{"compound": "Cu4PtSr", "space_group": "P-6m2, hexagonal", "method": "PBEsol", "DOS within ~0.2 eV of E_F [states/eV per atom]": 0.297}
{"compound": "InPt4Ce", "space_group": "F-43m, cubic", "system": "(001) in-plane biaxial strain of -2%", "method": "OFR2", "remark": "doubtful: the average over energy may be far from the value at the Fermi level itself, and can even change the other way", "DOS within ~0.2 eV of E_F [states/eV per atom]": 0.803}
{"compound": "NiPdScZn", "space_group": "F-43m, cubic", "method": "LDA", "DOS within ~0.2 eV of E_F [states/eV per atom]": 0.648, "avg. Fermi velocity v_F [10⁵ m/s]": 5.109}
{"compound": "Ni4GaGe3", "space_group": "R3", "method": "PBEsol", "DOS within ~0.2 eV of E_F [states/eV per atom]": 0.490}